According to N12-SX, the (10-11) surface plane of cesium nonachlorodibismuthate (Cs<sub>3</sub>Bi<sub>2</sub>Cl<sub>9</sub>) (P321, trigonal) (10.8 Å thick) has an E<sub>vac</sub> − E<sub>VBM</sub> of 6.79 eV.
At the vdW-DF3-opt1 level, the (101) surface of InGa2Te4 (I-42m) (10.9 Å film) shows an E<sub>vac</sub> − E<sub>VBM</sub> of 5.07 eV.
According to mBEEF, a 2D sheet of Al<sub>2</sub>MgSe<sub>4</sub> has an E<sub>vac</sub> − E<sub>VBM</sub> of 5.42 eV.
At the DFT-PBEsol level, the (100) surface plane of Hg<sub>3</sub>SSe<sub>2</sub> (Cmc2<sub>1</sub>, orthorhombic) (19.2 Å thick) shows an E<sub>vac</sub> − E<sub>VBM</sub> of 5.28 eV.
At the DFT-r2SCAN level, the (11-20) surface plane of ordered MgSe<sub>0.25</sub>Te<sub>0.75</sub> (R3m, rhombohedral) (11.2 Å thick) shows an E<sub>vac</sub> − E<sub>VBM</sub> of 6.06 eV.
At the DFT-r2SCAN level, the (10-11) surface plane of potassium metathioborate (KBS<sub>2</sub>) (R-3c, rhombohedral) (10.7 Å thick) shows an E<sub>vac</sub> − E<sub>VBM</sub> of 5.34 eV.
According to DFT-HSE06, the (11-20) surface plane of ordered Mg<sub>0.25</sub>Cd<sub>0.25</sub>Hg<sub>0.5</sub>Te (R3m, rhombohedral) (4.6 Å thick) has an E<sub>vac</sub> − E<sub>VBM</sub> of 5.74 eV.
According to HSEsol, the (010) surface of monoclinic Cu2SiS3 (Cc) (16.6 Å film) has an E<sub>vac</sub> − E<sub>VBM</sub> of 6.08 eV.
At the r2SCAN+D3(BJ)-ATM level, indium at the aluminum position (InAl) in a sheet of AlAsSiS (on 1 of 12 sublattice sites) (remark: doubtful) shows an E<sub>vac</sub> − E<sub>VBM</sub> of 6.03 eV.
According to r2SCAN+D3(BJ), the (001) surface plane of BeRbF<sub>3</sub> (P2<sub>1</sub>2<sub>1</sub>2<sub>1</sub>, orthorhombic) (18.8 Å thick) has an E<sub>vac</sub> − E<sub>VBM</sub> of 7.83 eV.
According to r2SCAN+rVV10, the (100) surface of CsAlCl4 (Pnma) (11.6 Å film) has an E<sub>vac</sub> − E<sub>VBM</sub> of 7.20 eV.
According to DFT-PBEsol, the (001) surface plane of rubidium permanganate (RbMnO<sub>4</sub>) (Pnma, orthorhombic) (3.8 Å thick) has an E<sub>vac</sub> − E<sub>VBM</sub> of 7.34 eV.
At the DFT-PBEsol level, the (100) surface of Cd2SeTe (Pmn21) (4.5 Å film) shows an E<sub>vac</sub> − E<sub>VBM</sub> of 5.54 eV.
At the DFT-HSE06 level, the (110) surface of Ni2P2O7 (C2/m) (14.9 Å film) (remark: not the ground state) shows an E<sub>vac</sub> − E<sub>VBM</sub> of 8.18 eV.
According to DFT-PBEsol, the (100) surface plane of AuPb<sub>2</sub>I<sub>7</sub> (P-1, triclinic) (8.6 Å thick) has an E<sub>vac</sub> − E<sub>VBM</sub> of 5.86 eV.
At the HSE12s level, the (100) surface plane of FeSnMgF<sub>6</sub> (C2, monoclinic) (10.5 Å thick) shows an E<sub>vac</sub> − E<sub>VBM</sub> of 6.28 eV.
At the DFT-PBEsol level, the (11-20) surface plane of ordered In<sub>0.5</sub>Al<sub>0.5</sub>P<sub>0.25</sub>As<sub>0.75</sub> (P3m1, trigonal) (8.2 Å thick) shows an E<sub>vac</sub> − E<sub>VBM</sub> of 5.30 eV.
At the DFT-r2SCAN level, the (100) surface plane of ordered TlBr<sub>0.8</sub>I<sub>0.2</sub> (C2/m, monoclinic) (13.5 Å thick) shows an E<sub>vac</sub> − E<sub>VBM</sub> of 5.62 eV.
At the DFT-PBEsol level, the (10-11) surface plane of Zn<sub>2</sub>MgN<sub>2</sub> (P-3m1, trigonal) (5.1 Å thick) shows an E<sub>vac</sub> − E<sub>VBM</sub> of 3.80 eV.
At the HSE12s+SOC level, the (100) surface plane of AgSbS (Pnma, orthorhombic) (6.2 Å thick) shows an E<sub>vac</sub> − E<sub>VBM</sub> of 5.13 eV.
At the DFT-HSE06 level, the (11-20) surface plane of ordered In<sub>0.5</sub>Al<sub>0.5</sub>As<sub>0.5</sub>Sb<sub>0.5</sub> (P3m1, trigonal) (10.8 Å thick) shows an E<sub>vac</sub> − E<sub>VBM</sub> of 5.17 eV.
At the SCAN level, the (100) surface of LiAuS2 (C2/m) (6.7 Å film) shows an E<sub>vac</sub> − E<sub>VBM</sub> of 6.34 eV.
At the HSE06+D3 level, a sheet of SnSSe (C2/m) (2 layers) shows an E<sub>vac</sub> − E<sub>VBM</sub> of 6.71 eV.
According to DFT-PBEsol, the (111) surface of vacancy-ordered double perovskite Rb2HfCl6 (Fm-3m) (17.5 Å film) has an E<sub>vac</sub> − E<sub>VBM</sub> of 6.88 eV.